{"formula": "Ni2MnRhSe8", "sg": "C2/m", "xc": "SOGGA11", "remark": "not the ground state; doubtful: it includes the strain energy of another functional's geometry", "RhNi3Se8–RhMn3Se8 mixing energy (P-3m1 endmembers as reference) [meV atom⁻¹]": 17.01}